Within r²SCAN+SOC, pyrochlore La2O7Zr2 (+1.2% isotropic strain within the (111) plane) is found to have an electron effective mass of 1.08 electron masses.
CH7P7S4 (Pc) was studied in LDA, where its electron effective mass equals 2.12 electron masses.
Within HSE06+D3, S (P3_221) (under 1 GPa) is found to have an electron effective mass of 0.77 electron masses.
Sc3InAlN5 (R3m) was studied in r²SCAN, where its electron effective mass equals 0.50 electron masses.
Within r²SCAN, GeSi6C7 (Imm2) (remark: doubtful) is found to have an electron effective mass of 0.29 electron masses.
AgBiCuK4Sb (Cm) (uniaxial strain ∥ [001]: +1.5%, transverse dimensions constant) was studied in r²SCAN, where its electron effective mass equals 0.30 electron masses.
AuC2N3 (Cmcm) was studied in r²SCAN, where its electron effective mass equals 0.28 electron masses.
Al2InN4Sc (P3m1) was studied in mBJ, where its electron effective mass equals 0.42 electron masses.
Cs2SiZn (Cmcm) (-2% isotropic strain within the (001) plane) was studied in BEEF-vdW, where its electron effective mass equals 0.61 electron masses.
CsAlAsH (P3m1) (+2.4% biaxial strain in the (0001) plane) was studied in SCAN, where its electron effective mass equals 0.18 electron masses.
Within r²SCAN+D4, C2H12N12O4 (C2/c) (under 3 GPa) is found to have an electron effective mass of 7.10 electron masses.
Ag3NO3Se (R3c) was studied in HLE17, where its electron effective mass equals 0.44 electron masses.
AgAlSe2SiTe2 (P1) was studied in GGA-PBEsol, where its electron effective mass equals 0.61 electron masses.
wolframite-type InO4V was studied in GGA-PBEsol (remark: doubtful), where its electron effective mass equals 2.44 electron masses.
AlIn2P3 (Imm2) (lattice fixed to that of In2AlAs3) was studied in AM05, where its electron effective mass equals 0.06 electron masses.
Within GGA-PBEsol, Ga2GeIn2O8 (C2/m) is found to have an electron effective mass of 0.23 electron masses.